Calculations on the (110) surface plane of ordered Mg0.5Zn0.5Ag in Fm-3m (film thickness 11.3 Å) with WC (remark: doubtful: it includes the strain energy of another functional's geometry) yield a surface energy of 1.01 J/m².
With GGA-PBEsol, we obtain for the (001) surface plane of Ba2ScO4 in I4/mmm (film thickness 13.2 Å) a surface energy of 0.51 J/m².
With vdW-DF-cx, we obtain for the (010) surface plane of scandium(III) telluride in Immm (film thickness 8.7 Å) (remark: doubtful: it includes the strain energy of another functional's geometry) a surface energy of 0.48 J/m².
With PET-OMAD-S+D3(BJ) (machine-learned potential), we obtain for the (110) surface plane of Sc4Rh5In in P4/mmm (film thickness 6.8 Å) a surface energy of 2.34 J/m².
Calculations on the (110) surface plane of Hf5In3 in P4/mmm (film thickness 10.9 Å) with HSE (remark: doubtful: it includes the strain energy of another functional's geometry) yield a surface energy of 1.68 J/m².
Calculations on the (001) surface plane of LaPtGe2 in Cmcm (film thickness 11.0 Å) with r²SCAN yield a surface energy of 1.01 J/m².
Calculations on the (110) surface plane of BaSr2Pd2 in Cmc21 (film thickness 13.2 Å) with HSE (remark: doubtful: it includes the strain energy of another functional's geometry) yield a surface energy of 0.57 J/m².
With PET-MAD-S 1.6 (machine-learned potential), we obtain for the (100) surface plane of ZrTaSi in P4/nmm (film thickness 7.6 Å) a surface energy of 2.46 J/m².
Calculations on the (110) surface of Fe2Co3Pt5 in P4/mmm (7.6 Å film) with HSE (remark: doubtful: it includes the strain energy of another functional's geometry) yield a surface energy of 1.95 J/m².
With HSE, we obtain for the (0001) surface plane of Rh2In3 in P-3m1 (film thickness 10.9 Å) (remark: doubtful: it includes the strain energy of another functional's geometry) a surface energy of 1.00 J/m².
With GGA-PBEsol, we obtain for the (010) surface of BaLaCuS3 in P21/m (4.1 Å film) a surface energy of 0.62 J/m².
With PET-OMat-S (machine-learned potential), we obtain for the (010) surface plane of VGaO3 in Cmcm (film thickness 6.0 Å) (remark: not the ground state) a surface energy of 0.55 J/m².
With HSE, we obtain for the (10-10) surface of Y3Sb2S in P-3m1 (7.2 Å film) (remark: doubtful: it includes the strain energy of another functional's geometry) a surface energy of 1.32 J/m².
With r²SCAN, we obtain for the (110) surface plane of TaWSi4 in P4/mmm (film thickness 4.6 Å) a surface energy of 2.27 J/m².
With GGA-PBEsol, we obtain for the (100) surface of TiPdAu2 in Pmmn (9.4 Å film) a surface energy of 1.51 J/m².
With r²SCAN, we obtain for the (110) surface plane of In2SbSe in P4/mmm (film thickness 14.8 Å) a surface energy of 0.25 J/m².